Calculated properties

According to r²SCAN with semicore states, an O atom (bonded to 3 In and 1 Ga at 2.08 to 2.17 Å) in reduced-density amorphous InGaZnO4 (ρ = 5.24 g cm⁻³) (defect-free, quenched sample 7) (remark: such values missed their lab check; a learned potential made the glass) has a ¹⁷O quadrupolar coupling constant C_Q of -2.62 MHz.